Computed values

Within DFT-PBEsol, the band of the bend of OH bonded to Hf (the lower in wavenumber of 2 such; one mode per cell) at the reacting site after the step O-Hf(NEtMe)(OH)2* + H2O → O-Hf(OH)3* + HNEtMe (earlier: Hf(NEtMe)4 binds at O-H and loses NEtMe as HNEtMe, then H2O replaces the grafted group's NEtMe with OH, releasing HNEtMe (twice)) on α-cristobalite SiO2(101) with 4.9 single silanols per nm² (1.6 nm² cell) (remark: such values missed their lab check in r2SCAN+rVV10; the product may have lower forms; less sure, as it couples to atoms that were held) is found to have a harmonic frequency of 644 cm⁻¹. The band of the rock of CH3 bonded to Si (the highest in wavenumber of 3 such; 3 modes per cell) at the reacting site after the step O-H* + SiMe3(NMe2) → O-SiMe3* + HNMe2 on β-Si3N4(0001) functionalized with OH at 6.0/nm² and NH at 6.0/nm² (cell area 1.5 nm²) was studied in rev-vdW-DF2 (remark: such values missed their lab check in r2SCAN+rVV10; the product may have lower forms), where its intensity-weighted centroid of the harmonic frequencies equals 843 cm⁻¹.